BaIr₄Bi₁₂ in Im3̄, #204 was studied in r²SCAN+rVV10 (remark: metallic, and in good metals electrons carry most of the heat), where its Debye-averaged speed of sound equals 2.01 km s⁻¹, its max. P-wave velocity VP over all directions equals 3.71 km s⁻¹, its minimum acoustic velocity v_min over all propagation directions equals 1.58 km s⁻¹, its characteristic acoustic impedance of the polycrystalline material equals 41.1 MRayl and its κ_min (Cahill, 300 K) equals 0.42 W m⁻¹ K⁻¹.
Within r²SCAN, MoIr2 in P21/m is found to have a Debye-averaged speed of sound of 3.72 km s⁻¹, a max. P-wave velocity VP over all directions of 6.16 km s⁻¹, a minimum acoustic velocity v_min over all propagation directions of 3.19 km s⁻¹, a characteristic acoustic impedance of the polycrystalline material of 107.5 MRayl and a κ_min (Cahill, 300 K) of 1.02 W m⁻¹ K⁻¹.
Within r²SCAN+rVV10, KBi2 in P21/m (remark: metallic, and in good metals electrons carry most of the heat) is found to have a Debye-averaged speed of sound of 1.09 km s⁻¹, a max. P-wave velocity VP over all directions of 2.34 km s⁻¹, a minimum acoustic velocity v_min over all propagation directions of 0.53 km s⁻¹, a characteristic acoustic impedance of the polycrystalline material of 14.1 MRayl and a κ_min (Cahill, 300 K) of 0.20 W m⁻¹ K⁻¹.